{"formula": "amorphous InGaZnO_x (In/Ga/Zn molar ratio 3/2/1)", "case": "O atom (bonded to 2 In and 2 Ga; 3.41 Å from the defect) at interstitial H (charge -1; as H on metal; nearest metals Zn at 1.7 Å, Zn at 1.8 Å, Ga at 3.1 Å, Zn at 3.1 Å and Ga at 3.2 Å)", "xc": "r²SCAN", "remark": "such values missed their lab check; a learned potential made the glass; usually not the lowest form at this charge", "¹⁷O quadrupole coupling constant (C_Q) [MHz]": 3.48, "EFG asymmetry parameter η": 0.88}
{"formula": "amorphous GaZnO_x (Ga/Zn = 5/1)", "case": "Ga atom (bonded to 4 O and 1 H; to 4 O without the defect; 1.76 Å from the defect) at an O vacancy with one H 4.0 Å away (charge +1; as H on metal; the missing O was bonded to 3 Ga; the metals nearest to the vacant site are Ga at 1.7 Å, Ga at 2.1 Å, Ga at 2.4 Å, Ga at 3.0 Å and Ga at 3.4 Å)", "xc": "LAK on r2SCAN geometries", "remark": "such values missed their lab check; a learned potential made the glass; includes a lasting rearrangement of the glass", "⁷¹Ga quadrupolar coupling constant C_Q [MHz]": 21.9}
{"formula": "gas-phase ligand-exchange reaction Al(C2H5)Cl2 + Zn(C2H5)2 → Al(C2H5)2Cl + Zn(C2H5)Cl", "xc": "PBE0-D3(BJ)//ωB97X-D3(BJ)", "remark": "not checked against measurements", "enthalpy change from reactants to products at 298 K [kJ mol⁻¹]": -6.6}
{"formula": "monoclinic HfO2", "sg": "P2_1/c", "case": "Ta substituting for Hf neighboring N substituting for O (Ta_Hf–N_O), on the O site with 3 Hf neighbours at a mean 2.08 Å, net spin 1 μB at charge +3 and 0 μB at charge +2, in a metastable form at charge +2", "xc": "DD-r2SCAN + one-dimensional multiphonon theory with HSE06 coupling", "remark": "one charge is never the lowest (negative U); the pair isn't bound at some charges; the host also self-traps holes; the repulsion is overstated; such values missed their lab check badly, and real capture can be far faster", "hole capture cross-section σ_p at 300 K via direct multiphonon emission, defect charge q = +2 before capture [cm²]": 1.3e-21}
{"formula": "amorphous HfO2 on amorphous In3GaZn2O8", "case": "Zn atom (bonded to 3 O at 1.81 to 1.94 Å; 2.4 Å from the defect's centre; 1.7 Å into the amorphous In3GaZn2O8 from the interface) at an O vacancy (charge +2; 0.1 Å into the amorphous HfO2 from the interface) in a stack", "xc": "r2SCAN ΔSCF on HSE06 geometries", "remark": "atoms' shifts narrowly missed their lab check; one small model of the interface; includes a wider rearrangement of the stack; atoms move off their sites", "E_B − ⟨E_B⟩ for Zn 2p (average taken inside the amorphous In3GaZn2O8 without the defect) [eV]": 1.03}
{"formula": "elementary step CH3CH(CH3)OH* → CH3CH(CH2)OH* + H* on the Ru(0001) surface precovered by 3.1 Me-amd nm⁻²", "case": "1.59 nm² cell, Me-amd: N,N'-dimethylacetamidinate", "xc": "rev-vdW-DF2", "remark": "this method missed its lab check on clean surfaces' barriers; the barrier may be too high, as the path starts above the reactants' lowest state", "transition-state energy relative to the adsorbed reactant [eV]": 1.26, "transition-state energy relative to the gas-phase reactant [eV]": 0.87}
{"formula": "MgZnO2", "sg": "Pmc2_1", "case": "Mn substituting for Zn (Mn_Zn), an ordered alloy", "xc": "HSE06", "remark": "this method missed its lab check on levels", "PL FWHM (300 K, electron capture, initial charge +1) [eV]": 0.81}
{"formula": "interstitial-type O defect near the boundary of non-crystalline HfO2 on non-crystalline Al2O3", "case": "1.9 Å into the amorphous Al2O3 from interface 1, bonded to 1 Al + 2 Hf at charge +2, bonded to 2 Al + 1 Hf at charge -2, Fermi level at the VBM of amorphous HfO2, against O2 molecules", "xc": "r²SCAN", "remark": "one site in one model; not checked against measurements", "formation energy of the 0 charge state [eV]": 0.27}
{"formula": "diffusion of the pair of substitutional As and a vacancy on Si sites along the Σ3 (111)[1-10] symmetric tilt grain boundary in diamond-cubic Si", "case": "charge 0", "xc": "PBEsol", "remark": "not checked against measurements", "migration barrier along [1-10] [eV]": 0.76, "migration barrier along [11-2] [eV]": 0.76, "lowest activation energy for migration along the boundary minus that in the bulk [eV]": -0.21, "migration barrier in the easiest direction minus the bulk's, plus the segregation energy [eV]": -0.34}
{"formula": "clean GaAs(111)B-2×2", "case": "reaction SiH4(g) → SiH3* + H* (dissociative adsorption) at two atoms of one trimer (bare As and bare As), 1.66 nm² cell", "xc": "HSE06-D3(BJ)//r2SCAN+rVV10", "remark": "r2SCAN+rVV10 missed its lab check on barriers; a lower path may exist", "E_a from the adsorbed state [eV]": 2.02, "transition-state energy relative to the separated reactants [eV]": 1.63, "energetic span of the reaction path (largest rise from any state to a later one) [eV]": 2.02}
{"formula": "amorphous InGaO_x (In/Ga = 1/1)", "case": "Ga atom (with a share of the trapped electrons; neighbours O at 1.89, 1.89 and 1.96 Å; nearest metal Ga at 2.66 Å; 1.53 Å from the defect) at an O vacancy (charge 0; the missing O was bonded to 3 Ga; nearest metals Ga at 1.5 Å, Ga at 1.6 Å, Ga at 2.4 Å, In at 3.4 Å and Ga at 3.4 Å)", "xc": "LAK ΔSCF on r2SCAN geometries", "remark": "not checked against measurements; a learned potential made the glass", "XPS chemical shift ΔE_b of the Ga 2p level relative to its mean in the defect-free film [eV]": -0.43}
{"formula": "water attack on the SiN_x model cluster SiF3-NHSiH3 in the aqueous phase with rupture of the Si–N bond", "case": "4 further explicit waters, in pure water, associative path", "xc": "ωB97M-V/C-PCM//B3LYP-D4", "remark": "this method missed its lab check; no saddle was found, so a constrained structure stands in for it", "activation free energy from the separated reactants to the first transition state (Si–O bond formation) at 25 °C [kJ mol⁻¹]": 31.0, "ΔG_TS4 relative to the sum of the isolated reactants (Si-N scission, T = 25 °C) [kJ mol⁻¹]": 3.7}
{"formula": "2H-stacked WSe2 (P63/mmc) in which oxygen substitutes for 2.08% of the selenium atoms (impurity density 6.7×10²⁰ cm⁻³)", "case": "bulk layered crystal, periodic array of neutral dopants, at the undoped r2SCAN+rVV10 lattice, no spin-orbit coupling", "xc": "HSE06 on r2SCAN+rVV10 geometries", "remark": "not checked against measurements", "Ω_cell × rms electron–dopant matrix element M_kk′ for k and k′ 0.64 Å⁻¹ apart at 0.01 eV from the band edge [eV Å³]": 27}
{"formula": "zircon (ZrSiO4)", "case": "missing Zr atom (V_Zr), net spin 2 μB at charge +2 and 1 μB at charge +1", "xc": "HSE06 + one-dimensional multiphonon theory", "remark": "the carrier changes its orbital on the way; a real capture probably passes through an excited state; from an extrapolated curve; depends on where the coupling is taken; such values missed their lab check badly, and real capture can be far faster", "hole capture cross-section σ_p at 300 K via direct multiphonon emission, defect charge q = +1 before capture [cm²]": 1.2e-18, "hole capture cross-section σ_p at 150 K via direct multiphonon emission, defect charge q = +1 before capture [cm²]": 8.9e-20, "hole capture cross-section σ_p at 450 K via direct multiphonon emission, defect charge q = +1 before capture [cm²]": 3.8e-18, "hole capture coefficient C_p at 300 K by direct multiphonon capture, initial charge state +1 [cm³/s]": 6.9e-12, "apparent activation energy E_σ for hole capture at charge +1, from the cross-section near 300 K [eV]": 0.08}
{"formula": "shorted FeCAP made of (001)-oriented Pca21 HfO2 and Mo(110) electrodes", "case": "8 cation planes thick, bcc Mo strained to fit the film, abrupt single-domain model, polarization counted from cubic fluorite, with 1/2 O removed and 1/2 N added for each outermost cation at its top interface, polarized away from the top interface", "xc": "RPBE on r2SCAN+rVV10 geometries", "remark": "not checked against measurements", "ΔΦ_Bn (top interface, vs. stoichiometric interface) [eV]": 0.15}
{"formula": "ceria (CeO2)", "sg": "Fm-3m, #225", "case": "substitutional Cu on the Ce site, using elemental reference phases for the atomic chemical potentials", "xc": "r2SCAN with HSE06 band edges", "remark": "not checked against measurements", "defect formation energy E^f for a mid-gap Fermi level [eV]": 11.39, "preferred defect charge q with the electron chemical potential at mid-gap [e]": -1}
{"formula": "cubic AlAs", "case": "Si substituting for Al neighboring O substituting for As (Si_Al–O_As), in its lowest form at each charge", "xc": "HSE06", "remark": "the pair may not be bound; not checked against measurements", "relaxation volume for q = +2, E_F at the VBM [Å3]": -6.9, "relaxation volume of the defect with charge +2, electron chemical potential at the CBM [Å3]": -13.6, "lowest (most negative or least positive) strain derivative of the formation energy among defect orientations, (001) biaxial tension, charge state +2, Fermi level at the valence band maximum [meV/%]": -6, "maximum dE_f/dε over defect orientations for biaxial tensile strain in the (001) plane, q = +2, E_F at the VBM [meV/%]": 114, "strain derivative of the defect formation energy for uniaxial stress along [110] (tensile strain positive), charge state +2, E_F at the VBM, minimum over defect orientations [meV/%]": -14, "max ∂E_form/∂ε for [110] uniaxial stress, tension positive, maximum taken over orientations, charge state q = +2, ε_F = VBM [meV/%]": 112}
{"formula": "SiH(CH2)(CH3)2 + HCl abstraction channel of the gas-phase Cl + SiH(CH3)3 reaction", "xc": "PW6B95-D3(BJ)//ωB97X-D3(BJ)", "enthalpy change from reactants to products at 298 K [kJ mol⁻¹]": -7.2}
{"formula": "hydroxylated α-Al2O3(0001) (15.3 bridging OH/nm²)", "case": "band of the symmetric Al-O stretch of OH bonded to two Al and Ru (mixed with the Al-O stretch of O bonded to two Al and Ru; one mode per cell) at the reacting site after the step O-H* + RuCp2 → O-Ru(C5H5)* + CpH, 1.4 nm² cell", "xc": "rev-vdW-DF2", "remark": "the product may have lower forms", "average length of the bonds undergoing the stretching vibration [angstrom]": 1.864}
{"formula": "WC", "sg": "P-6m2", "case": "B bound to the W vacancy, B next to 2 C, including the vacancy's formation, B taken from B2H6 with release of H2, removed W referred to the pure element", "xc": "r2SCAN+rVV10 on rescaled r2SCAN geometries", "remark": "not checked against measurements", "dissolution energy neglecting zero-point vibrations [eV]": 5.59, "ΔE_sol (with r2SCAN ZPE correction) [eV]": 5.27}
{"formula": "Sc(Me-amd)3 adsorbed on Al/Sc-terminated Al3Sc(111) precovered with 10.3 Sc per nm²", "case": "2.03 nm² cell, Me-amd: N,N'-dimethylacetamidinate", "xc": "rev-vdW-DF2", "remark": "this method missed its lab check on clean surfaces; the surface itself rearranges", "ΔE_ads (negative for stable adsorption) [eV]": -7.06, "change in adsorption energy relative to the clean surface (positive = weaker binding) [eV]": -4.45}
{"formula": "the reaction Co(CH2CHCH2)(CO)3* → Co(CH2CHCH)(CO)3* + H* on Co/Si-terminated CoSi(100) precovered with 6.4 Cl per nm²", "case": "1.56 nm² cell", "xc": "r2SCAN+rVV10//rev-vdW-DF2", "remark": "the same calculation in rev-vdW-DF2 missed its lab check on clean surfaces' barriers; the barrier may be too high, as the path starts above the reactants' lowest state; the surface itself rearranges; the layer rearranges into a higher form than its reference, and a lower one may exist; any barrier to entering the layer is left out; the slab's lower magnetic state isn't used", "transition-state energy relative to the gas-phase reactant [eV]": -0.06}
{"formula": "4H-SiC", "case": "missing C atom neighboring antisite Si on the C sublattice (V_C–Si_C), on the quasi-cubic site of C and the quasi-cubic site of C, net spin 0 μB at charge +2 and 1 μB at charge +1", "xc": "HSE06", "transition level ε(2+/+) measured from the VBM [eV]": 1.22, "transition level ε(2+/+) measured down from the CBM [eV]": 1.92}
{"formula": "amorphous InGaZnO_x (In/Ga/Zn molar ratio 1/3/6)", "case": "Zn atom (with a share of the trapped electrons; neighbours O at 1.94, 2.00 and 2.03 Å; nearest metal Zn at 2.45 Å; 1.77 Å from the defect) at an O vacancy (charge 0; the missing O was bonded to 4 Zn; nearest metals Zn at 1.6 Å, Zn at 1.8 Å, Zn at 1.8 Å, Zn at 2.9 Å and Zn at 3.1 Å)", "xc": "r2SCAN ΔSCF", "remark": "not checked against measurements; a learned potential made the glass", "XPS chemical shift ΔE_b of the Zn 2p level relative to its mean in the defect-free film [eV]": -0.22}